Calculated properties

Q: What does ωB97M-V//ωB97X-D3(BJ) give for the gas-phase reaction SiOBr⁻ → SiBr⁻ + O (remark: not checked against measurements)?
A: The ΔE_diss(0 K) is 7.65 eV.